DFT results

When Ag2PS4 (I-42m) is calculated with PET-OMat-S (machine-learned potential) (remark: without LO-TO splitting), the highest zone-center phonon is 508 cm-1.
When Al₃B₂P₃Sb₂ (R3m) is calculated with PET-OMAD-S (machine-learned potential) (remark: without LO-TO splitting), the highest zone-center phonon is 675 cm-1.
We ran PET-OMat-S (machine-learned potential) on CuNiO₂ (C2/m) (under biaxial strain of -0.5% in the (001) plane) (remark: without LO-TO splitting) and found that its highest zone-center phonon is 538 cm-1.
When AlFeO₂Sr₆ (Fm-3m) (-0.5% uniaxial strain parallel to [111]) is calculated with r2SCAN meta-GGA (remark: doubtful: the cell isn't fully relaxed; without LO-TO splitting), the highest zone-center phonon is 236 cm-1.